Calculated properties

With r²SCAN with hybrid band edges, we obtain for amorphous Sc₀.₉Ca₀.₁O₁.₄₅ on 4H-SiC (remark: a learned potential made the glass) a valence band discontinuity (hole barrier) of 2.318 eV. Calculations on the TaB(101) (CrB structure)–Na(110) interface with r²SCAN+rVV10 yield an interface separation energy of 1.36 J/m2, a metal–substrate work of adhesion Wa (not exceeding 2σ_metal) of 0.53 J/m2, an equilibrium wetting angle θeq of 0 deg and a film–substrate separation of 2.24 Å. Calculations on P63/mmc Er(10-11) on C2/c ZnSiO3(110) with r²SCAN+rVV10 (remark: this method failed a lab check: work of separation) yield a work of separation per unit area of 3.00 J/m2. With r2SCAN, we obtain for CaSi in contact with diamond(110) an areal energy density of the interface of 3.51 J/m2. With r2SCAN, we obtain for the crystalline HfWN₂/amorphous HfO₂ interface, with 7 interfacial O atoms per nm² (remark: a learned potential made the glass) a metal work function after separation from the dielectric of 5.686 eV. With r²SCAN+rVV10, we obtain for the Si₂N₂O(110) (sinoite structure)–Au(001) interface a film–substrate separation of 1.99 Å. Calculations on the crystalline IrTa/amorphous ZrO₂ interface, with 2 interfacial O atoms per nm² with r²SCAN with HSE06 band edges (remark: a learned potential made the glass; doubtful) yield an EF − Ev at the interface of 3.655 eV. Calculations on Fddd TiGe2(010) on P63/mmc Li3As(0001) with r²SCAN+rVV10 with HSE06 band edges (remark: this method failed a lab check: a barrier's change between two metals on one substrate) yield an Ec − EF at the interface of 0.47 eV and an EF − Ev at the interface of 0.61 eV. With r²SCAN+rVV10 with HSE06 band edges, we obtain for Im-3m W(110) on F-43m ZnSe(110) (remark: this method failed a lab check: a barrier's change between two metals on one substrate) an Ec − EF at the interface of 0.24 eV and an EF − Ev at the interface of 2.10 eV. Calculations on ZrB₁₂ in contact with AlGaSb₂(001) with r2SCAN yield an areal energy density of the interface of 0.91 J/m2. Calculations on ErGa₃ in contact with β-Ga₂O₃(100) with r²SCAN with HSE06 band edges (remark: this method failed its lab check; 4f levels left out) yield an Ec − EF at the interface of 0.14 eV and an EF − Ev at the interface of 4.05 eV. With HSE06 with spin–orbit coupling, we obtain for the In₀.₆₈₇₅Al₀.₃₁₂₅As/GaAs₀.₃₇₅Sb₀.₆₂₅ heterojunction grown on GaAs₀.₃₁₂₅Sb₀.₆₈₇₅(001) a conduction band offset of the second layer with respect to the first layer of 0.193 eV, a valence band offset of the first layer with respect to the second layer of -0.596 eV, a calculated band gap of the first layer of 0.963 eV and a calculated band gap of the second layer of 0.560 eV. With r2SCAN, we obtain for Ga_Si at the Er₃Si₅(0001)/Si(111) interface (sheet concentration of 0.65×10¹⁴ atoms/cm²) (remark: a nearly equal site gives another shift; the reference site may not be converged; an idealized interface; this method failed its lab check) an E(impurity at interface) − E(impurity in bulk Si) of -0.74 eV and a ΔE_seg (Er₃Si₅ bulk → interface) of 0.04 eV. With r²SCAN+rVV10, we obtain for the NiSi₂(110) (fluorite structure)–Cu₃Au(111) interface an interface separation energy of 2.71 J/m2, a metal–substrate work of adhesion Wa (not exceeding 2σ_metal) of 2.71 J/m2, an equilibrium wetting angle θeq of 48 deg and a film–substrate separation of 1.96 Å. With r²SCAN+rVV10, we obtain for P63/mmc Mg(0001) on F-43m GaN(111)A (remark: this method failed a lab check: work of separation) a work of separation per unit area of 2.89 J/m2. With r²SCAN+rVV10 with HSE06 band edges, we obtain for an antifluorite Rh₂P(110)/cubic GaN(110) Schottky contact (remark: this method failed a lab check: a barrier's change between two metals on one substrate) an Ec − EF at the interface of 1.22 eV and an EF − Ev at the interface of 1.78 eV.